Calculated properties

PBEsol on r2SCAN geometries run on Ni-site V in amorphous Ni55W45, avg. over sites (remark: not checked against measurements; a learned potential made the glass; only 2 sites gave a value; sites were chosen for an easy hop of the host's atom) finished: binding energy to a neighbouring Ni vacancy (positive if they attract) = -0.11 eV